Relaxed structures from a DFT study of Ni on W's site beside an adatom of H in free-standing monolayer 2H-WSe2

They can include metastable forms and reference structures, such as a clean host or a free molecule. Learned potentials proposed many of the starting structures, and made any amorphous part.

A slab (HNiSe72W35, charge +1, net moment 2 μB), relaxed in r2SCAN+rVV10:
109
Lattice="19.7951 0 0 -9.8975 17.143 0 0 0 19" pbc="T T F"
Se 3.324 1.918 7.606
Se 6.624 1.908 7.634
Se 0 1.98 7.642
Se -1.662 4.786 7.635
Se 1.663 4.824 7.603
Se 4.965 4.781 7.634
Se -6.583 13.309 7.635
Se -8.182 16.152 7.643
Se -4.888 16.17 7.603
Se 16.481 1.842 7.746
Se 9.913 1.905 7.664
Se 13.201 1.891 7.705
Se 14.841 4.742 7.689
Se 8.261 4.769 7.655
Se 11.552 4.758 7.676
Se -3.31 7.616 7.666
Se -0.003 7.634 7.655
Se 3.308 7.641 7.651
Se 6.607 7.631 7.664
Se 9.897 7.624 7.676
Se 13.191 7.615 7.671
Se -4.956 10.468 7.666
Se -1.649 10.476 7.658
Se 1.655 10.488 7.668
Se 4.953 10.49 7.689
Se 8.239 10.485 7.705
Se 11.528 10.481 7.689
Se -3.287 13.322 7.655
Se 0.013 13.331 7.668
Se 3.319 13.344 7.723
Se 9.836 13.351 7.746
Se -1.626 16.186 7.651
Se 1.664 16.186 7.689
Se 6.601 13.36 7.758
Se 4.974 16.179 7.758
Se 8.445 16.304 8.164
Ni 0.529 0.305 9.155
W 6.61 -0.001 9.302
W 9.895 0.003 9.334
W 1.673 2.939 9.258
W 4.963 2.865 9.285
W 8.254 2.859 9.317
W 11.542 2.857 9.349
W 18.088 2.93 9.33
W -3.295 5.714 9.337
W 0.007 5.715 9.307
W 3.305 5.724 9.302
W 6.603 5.717 9.317
W 9.899 5.714 9.334
W 13.195 5.716 9.344
W -1.656 8.574 9.324
W 1.652 8.575 9.322
W 4.951 8.567 9.334
W 8.246 8.566 9.349
W 11.549 8.568 9.344
W 14.84 8.567 9.335
W -6.596 11.432 9.337
W -3.299 11.421 9.324
W -0.004 11.425 9.333
W 11.582 14.198 9.329
W -4.944 14.291 9.307
W -1.644 14.285 9.322
W -6.515 17.121 9.258
W 14.836 2.852 9.379
W 3.291 11.418 9.358
W 6.584 11.415 9.385
W 9.889 11.421 9.379
W 1.636 14.283 9.358
W 4.943 14.282 9.431
W 3.281 17.136 9.385
W 8.19 14.196 9.517
W 6.492 17.136 9.517
Se 0.011 1.871 10.837
Se -8.271 16.216 10.837
Se 3.301 1.905 10.921
Se 6.594 1.908 10.967
Se 9.881 1.908 11.001
Se 13.169 1.916 11.038
Se -1.629 4.796 11.011
Se 1.661 4.774 10.976
Se 4.95 4.755 10.967
Se 8.243 4.758 10.989
Se 11.54 4.767 11.008
Se 14.843 4.781 11.016
Se -3.298 7.623 10.998
Se 0.001 7.617 10.979
Se 3.296 7.609 10.986
Se 6.593 7.602 11.001
Se 9.899 7.61 11.008
Se 13.198 7.619 11.01
Se 4.925 10.439 11.025
Se 8.244 10.446 11.038
Se -4.944 10.474 10.998
Se -1.655 10.472 10.995
Se 1.632 10.461 11.006
Se 11.563 10.463 11.016
Se -6.558 13.333 11.011
Se -3.299 13.334 10.979
Se -0.021 13.324 11.006
Se 3.255 13.307 11.043
Se -4.932 16.193 10.976
Se -1.659 16.191 10.986
Se 1.606 16.187 11.025
Se 16.497 1.955 11.073
Se 6.522 13.234 11.131
Se 9.942 13.308 11.073
Se 4.825 16.173 11.131
H 9.186 16.731 11.133
Se 7.928 16.005 11.397

A slab (HNiSe72W35, charge +1), relaxed in HSE06:
109
Lattice="19.7233 0 0 -9.8616 17.0809 0 0 0 19" pbc="T T F"
Se 6.578 1.887 7.248
Se 9.852 1.898 7.217
Se 13.129 1.899 7.192
Se 16.419 1.907 7.169
Se 0.001 1.979 7.191
Se 4.938 4.735 7.232
Se 8.217 4.742 7.224
Se 11.498 4.749 7.21
Se -1.657 4.812 7.159
Se 1.655 4.778 7.184
Se 14.781 4.761 7.192
Se -3.296 7.614 7.207
Se 0.001 7.612 7.208
Se 3.295 7.595 7.215
Se 6.579 7.589 7.219
Se 9.864 7.593 7.224
Se 13.144 7.6 7.217
Se -4.935 10.45 7.239
Se 1.639 10.441 7.211
Se 4.932 10.43 7.215
Se 8.23 10.437 7.233
Se 11.516 10.441 7.248
Se -1.652 10.451 7.221
Se -0.016 13.285 7.222
Se 3.27 13.274 7.208
Se 6.551 13.258 7.185
Se -1.655 16.129 7.239
Se 1.619 16.128 7.207
Se 4.866 16.11 7.159
Se 8.149 16.091 7.192
Se 3.308 1.856 7.276
Se -6.579 13.303 7.29
Se -3.307 13.296 7.265
Se 9.908 13.288 7.276
Se -4.948 16.126 7.29
Se -8.403 16.239 7.654
Ni 19.201 0.302 8.702
W -1.652 2.933 8.811
W 14.782 2.852 8.84
W 6.495 17.045 8.812
W 9.862 0.003 8.884
W 4.946 2.85 8.915
W 8.225 2.848 8.893
W 11.503 2.847 8.869
W 1.703 2.921 8.869
W -3.291 5.705 8.856
W -0.007 5.701 8.857
W 3.284 5.699 8.88
W 6.578 5.698 8.887
W 9.862 5.693 8.881
W 13.148 5.695 8.869
W -1.647 8.548 8.874
W 1.648 8.546 8.874
W 4.935 8.538 8.88
W 8.216 8.535 8.887
W 11.508 8.533 8.894
W 14.79 8.538 8.884
W -6.564 11.375 8.925
W -3.284 11.381 8.904
W 0 11.387 8.883
W 3.284 11.381 8.874
W 6.568 11.387 8.881
W 9.867 11.372 8.915
W 8.183 14.146 8.869
W -1.637 14.234 8.904
W 1.635 14.233 8.874
W 4.921 14.237 8.857
W -3.271 17.077 8.925
W 3.275 17.079 8.856
W 3.383 0.006 9.026
W 11.547 14.148 9.027
W -4.931 14.234 8.96
Se -0.004 1.848 10.376
Se 8.259 16.161 10.376
Se 9.877 1.902 10.547
Se 13.157 1.9 10.517
Se 16.447 1.891 10.466
Se 11.511 4.741 10.535
Se 14.795 4.736 10.517
Se -1.65 4.761 10.525
Se 8.225 4.75 10.55
Se -3.285 7.586 10.535
Se -0.001 7.594 10.527
Se 3.287 7.597 10.541
Se 6.573 7.592 10.55
Se 9.86 7.583 10.55
Se 13.153 7.576 10.547
Se 1.646 10.437 10.541
Se 4.925 10.436 10.541
Se 3.284 13.285 10.527
Se 1.649 16.132 10.535
Se 4.914 16.129 10.525
Se 6.6 1.91 10.575
Se 3.295 1.957 10.597
Se 1.627 4.779 10.55
Se 4.936 4.767 10.554
Se -4.913 10.41 10.568
Se -1.632 10.429 10.552
Se 8.201 10.423 10.554
Se 11.507 10.409 10.575
Se -6.521 13.211 10.648
Se 9.814 13.249 10.597
Se -3.257 13.267 10.581
Se 0.014 13.279 10.552
Se 6.536 13.282 10.551
Se -4.84 16.122 10.648
Se -1.61 16.131 10.568
Se -8.14 16.086 10.747
H -7.275 15.587 11.841

A slab (HNiSe72W35, charge +1, net moment 2 μB), relaxed in HSE06:
109
Lattice="19.7233 0 0 -9.8616 17.0809 0 0 0 19" pbc="T T F"
Se 3.305 1.907 7.167
Se 6.595 1.899 7.192
Se 9.872 1.898 7.219
Se -0.004 1.976 7.193
Se 8.226 4.749 7.212
Se 11.506 4.742 7.227
Se 14.785 4.735 7.235
Se -1.657 4.78 7.185
Se 1.656 4.81 7.16
Se 4.942 4.761 7.192
Se -3.295 7.595 7.218
Se -0.001 7.611 7.209
Se 3.296 7.614 7.208
Se 6.58 7.6 7.219
Se 9.86 7.593 7.227
Se 13.144 7.588 7.222
Se -4.931 10.43 7.218
Se -1.638 10.441 7.213
Se 4.936 10.45 7.241
Se 11.494 10.436 7.235
Se 1.652 10.452 7.223
Se -6.55 13.256 7.185
Se -3.27 13.274 7.209
Se 0.016 13.285 7.223
Se -8.152 16.089 7.193
Se -4.867 16.109 7.16
Se -1.619 16.128 7.208
Se 1.657 16.13 7.241
Se 13.146 1.887 7.252
Se 16.413 1.855 7.281
Se 8.208 10.441 7.252
Se 3.308 13.297 7.269
Se 6.579 13.305 7.291
Se 9.813 13.286 7.281
Se 4.95 16.126 7.291
Se 8.403 16.238 7.651
Ni 0.517 0.298 8.7
W 1.653 2.929 8.811
W 4.94 2.852 8.84
W -6.497 17.047 8.811
W 9.861 0.003 8.886
W 8.22 2.847 8.87
W 11.497 2.848 8.896
W 14.777 2.852 8.918
W 18.023 2.923 8.87
W -3.284 5.7 8.883
W 0.006 5.7 8.858
W 3.291 5.704 8.857
W 6.576 5.695 8.87
W 9.861 5.693 8.884
W 13.145 5.698 8.89
W -1.647 8.546 8.876
W 1.647 8.547 8.875
W 4.934 8.538 8.886
W 8.215 8.533 8.896
W 11.507 8.535 8.89
W 14.789 8.538 8.883
W -6.567 11.386 8.883
W -3.284 11.381 8.876
W 0 11.387 8.885
W 3.284 11.381 8.907
W 6.564 11.377 8.928
W 9.858 11.37 8.918
W 11.544 14.146 8.869
W -4.922 14.236 8.858
W -1.635 14.233 8.875
W 1.637 14.234 8.907
W -3.276 17.078 8.857
W 3.273 17.076 8.928
W 16.336 0.005 9.031
W 8.173 14.144 9.031
W 4.934 14.235 8.963
Se 0.003 1.844 10.377
Se -8.262 16.161 10.377
Se 3.277 1.891 10.467
Se 6.565 1.899 10.518
Se 9.846 1.901 10.549
Se 4.928 4.736 10.518
Se 8.212 4.741 10.537
Se 1.65 4.758 10.524
Se -3.286 7.598 10.544
Se 0.002 7.593 10.529
Se 3.285 7.585 10.536
Se 6.57 7.575 10.549
Se -4.924 10.436 10.544
Se -1.645 10.437 10.543
Se -3.285 13.285 10.529
Se -4.916 16.13 10.525
Se -1.65 16.133 10.536
Se 13.123 1.91 10.577
Se 16.429 1.957 10.598
Se -1.626 4.779 10.553
Se 11.498 4.75 10.553
Se 14.788 4.768 10.558
Se 9.863 7.582 10.553
Se 13.151 7.592 10.553
Se 1.632 10.429 10.554
Se 4.913 10.409 10.57
Se 8.216 10.409 10.577
Se 11.523 10.422 10.558
Se 9.909 13.249 10.598
Se -6.536 13.282 10.553
Se -0.014 13.279 10.554
Se 3.257 13.267 10.583
Se 1.61 16.131 10.57
Se 6.52 13.211 10.653
Se 4.84 16.121 10.654
Se 8.143 16.088 10.748
H 7.276 15.588 11.84

A slab (HNiSe72W35, charge +1, net moment 2 μB), relaxed in HSE06:
109
Lattice="19.7233 0 0 -9.8616 17.0809 0 0 0 19" pbc="T T F"
Se 3.31 1.911 7.617
Se 6.6 1.901 7.642
Se -1.656 4.773 7.643
Se 1.658 4.811 7.611
Se 4.947 4.764 7.642
Se -6.556 13.259 7.643
Se -4.866 16.111 7.611
Se 9.877 1.899 7.671
Se 13.153 1.886 7.711
Se 0 1.973 7.658
Se 11.511 4.742 7.683
Se 14.788 4.729 7.696
Se 8.231 4.752 7.663
Se -3.296 7.592 7.673
Se -0.002 7.609 7.662
Se 3.297 7.616 7.658
Se 6.584 7.604 7.671
Se 9.863 7.597 7.682
Se 13.144 7.589 7.679
Se -4.934 10.43 7.673
Se -1.641 10.44 7.666
Se 8.21 10.447 7.711
Se 11.49 10.442 7.696
Se 1.651 10.451 7.675
Se 4.935 10.452 7.695
Se -3.273 13.274 7.662
Se 0.015 13.284 7.675
Se 3.309 13.297 7.73
Se -8.153 16.094 7.658
Se -1.617 16.128 7.658
Se 1.658 16.129 7.696
Se 16.42 1.84 7.754
Se 6.578 13.311 7.763
Se 9.803 13.299 7.754
Se 4.956 16.122 7.763
Se 8.413 16.244 8.16
Ni 0.529 0.306 9.169
W 6.59 -0.001 9.307
W 9.861 0.004 9.338
W 8.224 2.849 9.321
W 1.664 2.934 9.265
W 4.946 2.855 9.29
W 18.024 2.924 9.334
W -3.282 5.698 9.341
W 0.008 5.698 9.312
W 3.294 5.707 9.306
W 6.58 5.697 9.32
W 9.864 5.695 9.338
W 13.148 5.697 9.347
W -1.648 8.545 9.329
W 1.647 8.547 9.326
W 4.934 8.537 9.337
W 11.508 8.537 9.347
W 14.789 8.538 9.339
W -6.568 11.389 9.341
W -3.285 11.381 9.329
W -0.002 11.386 9.337
W 11.544 14.147 9.334
W -4.923 14.238 9.312
W -1.636 14.234 9.326
W -6.488 17.054 9.265
W 11.5 2.848 9.352
W 14.781 2.846 9.382
W 8.217 8.535 9.352
W 3.281 11.378 9.362
W 6.561 11.374 9.387
W 9.856 11.377 9.382
W 1.633 14.233 9.362
W 4.927 14.232 9.433
W 3.269 17.075 9.387
W 8.162 14.144 9.518
W 6.469 17.077 9.518
Se 0.014 1.87 10.844
Se -8.235 16.158 10.843
Se 3.288 1.898 10.921
Se 6.57 1.902 10.967
Se 9.846 1.902 11.001
Se 13.121 1.91 11.037
Se 4.932 4.739 10.967
Se 8.214 4.742 10.989
Se -1.623 4.783 11.012
Se 1.656 4.763 10.977
Se 11.499 4.751 11.008
Se 14.79 4.767 11.017
Se -3.285 7.599 10.999
Se 0.003 7.593 10.981
Se 3.285 7.585 10.987
Se 6.57 7.576 11.001
Se 9.864 7.583 11.008
Se 13.152 7.593 11.01
Se -4.923 10.436 10.999
Se -1.647 10.436 10.996
Se 1.628 10.426 11.007
Se 4.908 10.403 11.025
Se 8.215 10.408 11.037
Se 11.524 10.424 11.016
Se -6.531 13.283 11.012
Se -3.284 13.286 10.981
Se -0.019 13.277 11.007
Se 3.246 13.261 11.042
Se -4.908 16.133 10.978
Se -1.65 16.133 10.987
Se 1.602 16.129 11.025
Se 16.435 1.954 11.071
Se 6.5 13.186 11.129
Se 9.91 13.255 11.071
Se 4.808 16.117 11.129
H 9.155 16.671 11.16
Se 7.893 15.943 11.389

A slab (HNiSe72W35, charge +1), relaxed in HSE06:
109
Lattice="19.7233 0 0 -9.8616 17.0809 0 0 0 19" pbc="T T F"
Se 3.304 1.907 7.167
Se 6.595 1.899 7.191
Se 9.872 1.897 7.218
Se -0.002 1.979 7.19
Se 8.226 4.749 7.21
Se 11.506 4.741 7.225
Se 14.785 4.734 7.235
Se -1.656 4.778 7.185
Se 1.657 4.812 7.159
Se 4.943 4.761 7.191
Se -3.295 7.594 7.216
Se -0.001 7.612 7.208
Se 3.296 7.614 7.208
Se 6.579 7.6 7.218
Se 9.86 7.593 7.225
Se 13.144 7.588 7.22
Se -4.932 10.43 7.216
Se -1.639 10.441 7.213
Se 4.935 10.45 7.24
Se 8.207 10.441 7.25
Se 11.493 10.436 7.234
Se 1.652 10.452 7.223
Se -6.552 13.258 7.185
Se -3.27 13.274 7.208
Se 0.016 13.285 7.223
Se -8.149 16.09 7.191
Se -4.866 16.109 7.158
Se -1.619 16.128 7.208
Se 1.656 16.129 7.241
Se 13.146 1.887 7.251
Se 16.415 1.855 7.279
Se 3.307 13.296 7.268
Se 6.578 13.303 7.293
Se 9.814 13.287 7.278
Se 4.948 16.126 7.294
Se 8.404 16.24 7.659
Ni 0.523 0.302 8.7
W 1.652 2.933 8.81
W 4.941 2.852 8.839
W -6.495 17.045 8.81
W 9.861 0.003 8.886
W 8.22 2.847 8.869
W 11.498 2.848 8.895
W 14.777 2.85 8.917
W 18.021 2.921 8.87
W -3.284 5.699 8.882
W 0.007 5.701 8.857
W 3.291 5.704 8.856
W 6.576 5.695 8.869
W 9.861 5.693 8.883
W 13.145 5.698 8.889
W -1.648 8.546 8.875
W 1.647 8.547 8.875
W 4.933 8.538 8.886
W 8.215 8.533 8.895
W 11.507 8.535 8.888
W 14.788 8.538 8.882
W -6.568 11.387 8.882
W -3.284 11.38 8.875
W 0 11.387 8.884
W 3.284 11.381 8.907
W 6.563 11.375 8.927
W 9.856 11.372 8.916
W 11.54 14.145 8.87
W -4.921 14.236 8.857
W -1.636 14.233 8.875
W 1.637 14.234 8.907
W -3.275 17.078 8.856
W 3.271 17.077 8.928
W 16.34 0.006 9.03
W 8.176 14.147 9.029
W 4.931 14.234 8.963
Se 0.005 1.847 10.376
Se -8.259 16.161 10.376
Se 3.277 1.891 10.465
Se 6.566 1.9 10.517
Se 9.846 1.902 10.548
Se 4.928 4.736 10.517
Se 8.212 4.741 10.536
Se 1.65 4.76 10.525
Se -3.286 7.598 10.543
Se 0.001 7.593 10.528
Se 3.285 7.585 10.536
Se 6.57 7.575 10.548
Se -4.925 10.436 10.542
Se -1.646 10.436 10.543
Se -3.285 13.285 10.528
Se -4.914 16.13 10.525
Se -1.65 16.133 10.535
Se 13.122 1.911 10.578
Se 16.429 1.957 10.6
Se -1.626 4.779 10.551
Se 11.498 4.75 10.551
Se 14.787 4.767 10.556
Se 9.863 7.582 10.551
Se 13.15 7.592 10.552
Se 1.631 10.428 10.553
Se 4.913 10.409 10.57
Se 8.216 10.409 10.576
Se 11.522 10.422 10.556
Se 9.91 13.248 10.599
Se -6.536 13.283 10.551
Se -0.015 13.279 10.553
Se 3.256 13.267 10.584
Se 1.609 16.131 10.571
Se 6.521 13.21 10.651
Se 4.84 16.122 10.652
Se 8.142 16.086 10.75
H 7.276 15.585 11.842

A slab (HNiSe72W35, net moment 1 μB), relaxed in HSE06:
109
Lattice="19.7233 0 0 -9.8616 17.0809 0 0 0 19" pbc="T T F"
Se 9.85 1.893 7.236
Se 13.135 1.895 7.21
Se 16.43 1.9 7.188
Se 0.001 2.02 7.19
Se 8.214 4.737 7.244
Se 11.498 4.744 7.23
Se -1.659 4.83 7.172
Se 1.655 4.795 7.199
Se 14.785 4.759 7.208
Se -3.298 7.623 7.225
Se 0 7.624 7.224
Se 3.294 7.603 7.234
Se 6.576 7.586 7.241
Se 9.862 7.587 7.243
Se 13.145 7.596 7.237
Se 1.64 10.448 7.233
Se 4.934 10.435 7.235
Se -1.653 10.459 7.241
Se -0.016 13.289 7.241
Se 3.28 13.277 7.232
Se 6.578 13.267 7.22
Se 1.624 16.127 7.229
Se 4.883 16.106 7.177
Se 8.195 16.086 7.233
Se 3.299 1.852 7.288
Se 6.571 1.884 7.266
Se 4.933 4.733 7.25
Se 8.225 10.428 7.26
Se 11.517 10.429 7.272
Se -4.938 10.453 7.254
Se 9.91 13.244 7.277
Se -6.603 13.308 7.317
Se -3.316 13.298 7.284
Se -4.963 16.125 7.306
Se -1.662 16.129 7.26
Se -8.443 16.246 7.669
Ni 19.207 0.356 8.714
W -1.646 2.953 8.821
W 6.512 17.032 8.83
W 9.861 0.001 8.903
W 4.938 2.847 8.929
W 8.222 2.843 8.911
W 11.505 2.841 8.886
W 1.7 2.936 8.878
W 14.789 2.851 8.854
W -3.292 5.714 8.872
W -0.009 5.716 8.871
W 3.283 5.707 8.897
W 6.573 5.692 8.906
W 9.861 5.688 8.9
W 13.151 5.69 8.886
W -4.933 8.543 8.902
W 4.932 8.543 8.901
W 8.216 8.523 8.908
W 11.507 8.521 8.913
W -1.648 8.555 8.891
W 1.646 8.553 8.892
W -6.559 11.373 8.942
W -3.29 11.383 8.922
W -0.001 11.393 8.902
W 3.288 11.382 8.895
W 6.561 11.385 8.905
W 9.867 11.359 8.939
W 8.247 14.112 8.905
W -1.643 14.233 8.923
W 1.637 14.232 8.894
W 4.929 14.242 8.879
W -3.284 17.076 8.942
W 3.286 17.075 8.874
W 3.354 0 9.031
W 11.479 14.126 9.041
W -4.94 14.238 8.975
Se -0.003 1.881 10.395
Se 8.311 16.173 10.371
Se 13.165 1.897 10.531
Se 16.46 1.889 10.474
Se 14.8 4.733 10.532
Se -1.65 4.774 10.54
Se -0.003 7.603 10.545
Se 3.291 13.288 10.546
Se 4.929 16.131 10.546
Se 3.281 1.949 10.604
Se 6.591 1.907 10.59
Se 9.876 1.898 10.563
Se 8.221 4.745 10.566
Se 11.513 4.736 10.551
Se 1.625 4.789 10.564
Se 4.929 4.762 10.57
Se -3.286 7.592 10.552
Se 3.284 7.603 10.56
Se 6.569 7.586 10.568
Se 9.86 7.574 10.571
Se 13.156 7.571 10.563
Se -4.916 10.414 10.588
Se -1.634 10.435 10.569
Se 1.645 10.442 10.56
Se 4.924 10.437 10.566
Se 8.195 10.41 10.573
Se 11.514 10.397 10.591
Se 9.816 13.202 10.648
Se -3.269 13.271 10.597
Se 0.011 13.283 10.57
Se 6.554 13.287 10.569
Se -1.619 16.131 10.583
Se 1.654 16.133 10.55
Se -6.547 13.22 10.651
Se -8.188 16.081 10.741
Se -4.866 16.123 10.658
H -7.313 15.58 11.828

A slab (HNiSe72W35, net moment 3 μB), relaxed in HSE06:
109
Lattice="19.7233 0 0 -9.8616 17.0809 0 0 0 19" pbc="T T F"
Se 3.328 1.921 7.171
Se 6.602 1.901 7.207
Se 9.876 1.898 7.23
Se 0.005 1.967 7.2
Se 11.511 4.742 7.239
Se 14.791 4.731 7.245
Se -1.651 4.782 7.194
Se 1.658 4.798 7.18
Se 4.947 4.766 7.207
Se 8.231 4.752 7.223
Se -3.293 7.594 7.231
Se 0 7.609 7.221
Se 3.293 7.611 7.218
Se 6.581 7.603 7.23
Se 9.863 7.598 7.239
Se 13.146 7.59 7.234
Se -4.932 10.431 7.231
Se -1.642 10.439 7.225
Se 1.645 10.446 7.234
Se 4.927 10.443 7.249
Se 11.493 10.444 7.245
Se -6.545 13.259 7.193
Se -3.272 13.276 7.221
Se 0.008 13.282 7.234
Se -8.155 16.1 7.199
Se -4.878 16.117 7.18
Se -1.623 16.127 7.218
Se 1.646 16.126 7.25
Se 16.431 1.843 7.299
Se 13.153 1.884 7.261
Se 8.208 10.448 7.26
Se 3.29 13.286 7.275
Se 6.549 13.287 7.283
Se 9.812 13.308 7.297
Se 4.92 16.109 7.283
Se 8.335 16.2 7.63
Ni 0.534 0.308 8.727
W 3.372 0.011 8.828
W 1.696 2.914 8.828
W 9.857 0.001 8.896
W 11.504 2.845 8.905
W 14.784 2.847 8.924
W -1.664 2.931 8.876
W 4.95 2.858 8.855
W 8.228 2.851 8.881
W -3.281 5.697 8.894
W 0.003 5.702 8.87
W 3.292 5.71 8.869
W 6.583 5.699 8.881
W 9.865 5.695 8.894
W 13.151 5.697 8.9
W -1.646 8.545 8.887
W 1.646 8.545 8.887
W 4.929 8.535 8.896
W 8.216 8.539 8.905
W 11.509 8.54 8.9
W 14.79 8.539 8.894
W -6.568 11.391 8.894
W -3.284 11.382 8.887
W -0.005 11.384 8.895
W 3.276 11.375 8.915
W 6.552 11.373 8.933
W 9.858 11.38 8.923
W -8.156 14.173 8.875
W -4.922 14.232 8.87
W -1.638 14.234 8.886
W 1.627 14.23 8.915
W -3.271 17.077 8.869
W 3.264 17.068 8.934
W 8.124 14.137 9.02
W 4.913 14.223 8.966
W 6.443 17.047 9.021
Se 0.013 1.845 10.396
Se -8.257 16.169 10.396
Se 3.304 1.907 10.5
Se 6.576 1.901 10.529
Se 4.935 4.744 10.529
Se 8.218 4.744 10.547
Se 1.653 4.753 10.531
Se 0.002 7.591 10.541
Se 3.283 7.584 10.549
Se -3.286 13.287 10.54
Se -4.918 16.136 10.531
Se -1.652 16.132 10.549
Se 9.852 1.901 10.557
Se 13.132 1.906 10.582
Se 16.451 1.935 10.584
Se 11.504 4.749 10.56
Se -1.624 4.777 10.565
Se 14.794 4.759 10.566
Se -3.285 7.596 10.553
Se 6.572 7.581 10.557
Se 9.865 7.588 10.56
Se 13.152 7.593 10.562
Se -4.926 10.437 10.553
Se -1.648 10.435 10.555
Se 1.626 10.425 10.564
Se 4.907 10.405 10.578
Se 8.216 10.42 10.582
Se 11.519 10.432 10.566
Se -6.537 13.286 10.565
Se -0.02 13.276 10.564
Se 3.244 13.26 10.591
Se 9.901 13.279 10.584
Se 1.603 16.127 10.578
Se 6.499 13.202 10.661
Se 4.821 16.107 10.662
Se 8.123 16.076 10.724
H 7.265 15.579 11.829

A slab (HNiSe72W35, net moment 1 μB), relaxed in HSE06:
109
Lattice="19.7233 0 0 -9.8616 17.0809 0 0 0 19" pbc="T T F"
Se 3.3 1.902 7.637
Se 1.661 4.831 7.62
Se -4.884 16.108 7.628
Se 6.593 1.896 7.658
Se 9.877 1.894 7.684
Se 13.159 1.882 7.722
Se 0.005 2.014 7.654
Se 8.229 4.746 7.676
Se 11.513 4.737 7.695
Se 14.794 4.725 7.706
Se -1.655 4.788 7.653
Se 4.943 4.762 7.654
Se -3.296 7.6 7.685
Se -0.002 7.622 7.672
Se 3.298 7.625 7.67
Se 6.581 7.6 7.685
Se 9.863 7.59 7.694
Se 13.148 7.585 7.693
Se -4.938 10.436 7.687
Se -1.643 10.448 7.68
Se 8.207 10.435 7.729
Se 11.495 10.433 7.716
Se 1.651 10.459 7.689
Se 4.937 10.456 7.705
Se -6.588 13.272 7.678
Se -3.285 13.278 7.682
Se 0.014 13.289 7.689
Se 3.318 13.299 7.743
Se -8.198 16.093 7.699
Se -1.624 16.127 7.676
Se 1.663 16.127 7.71
Se 16.433 1.836 7.759
Se 6.603 13.314 7.786
Se 9.801 13.256 7.752
Se 4.968 16.12 7.774
Se 8.457 16.25 8.179
Ni 0.526 0.364 9.182
W 8.223 2.844 9.333
W -1.697 2.936 9.34
W 4.939 2.855 9.302
W 1.659 2.958 9.273
W -3.281 5.705 9.35
W 0.01 5.715 9.321
W 3.295 5.717 9.318
W 6.576 5.692 9.332
W 9.865 5.688 9.349
W 4.933 8.543 9.349
W -1.647 8.552 9.34
W 1.647 8.554 9.338
W -3.29 11.382 9.344
W -0.002 11.392 9.349
W -4.932 14.244 9.332
W -1.639 14.233 9.341
W -6.502 17.042 9.286
W -3.283 17.076 9.322
W 9.862 0.001 9.35
W 11.505 2.842 9.362
W 14.79 2.841 9.389
W 13.153 5.691 9.357
W -4.933 8.542 9.351
W 8.217 8.522 9.364
W 11.508 8.524 9.36
W -6.562 11.388 9.36
W 3.285 11.379 9.374
W 6.554 11.37 9.399
W 9.855 11.361 9.4
W 11.476 14.113 9.372
W 1.638 14.231 9.374
W 4.936 14.234 9.443
W 3.279 17.074 9.397
W 8.23 14.125 9.529
W 6.5 17.069 9.516
Se -8.286 16.171 10.839
Se 0.016 1.912 10.862
Se 3.276 1.898 10.928
Se 6.564 1.9 10.978
Se 9.848 1.898 11.011
Se 13.131 1.907 11.045
Se 4.928 4.738 10.978
Se 8.212 4.737 10.998
Se 11.503 4.744 11.017
Se -1.623 4.794 11.019
Se 1.657 4.78 10.989
Se 14.797 4.761 11.024
Se -3.284 7.603 11.01
Se 0.003 7.603 10.993
Se 3.286 7.593 10.998
Se 6.567 7.571 11.011
Se 9.864 7.574 11.021
Se 13.156 7.586 11.019
Se -4.923 10.437 11.017
Se -1.647 10.441 11.008
Se 1.629 10.432 11.018
Se 4.909 10.407 11.04
Se 8.207 10.394 11.047
Se 11.529 10.409 11.029
Se -6.55 13.286 11.029
Se -3.292 13.288 10.995
Se -0.017 13.281 11.019
Se -4.922 16.134 10.999
Se -1.654 16.133 10.999
Se 1.611 16.129 11.035
Se 16.449 1.946 11.072
Se 6.524 13.194 11.129
Se 9.906 13.2 11.117
Se 3.257 13.264 11.052
Se 4.833 16.119 11.132
H 9.17 16.729 11.154
Se 7.946 15.937 11.38
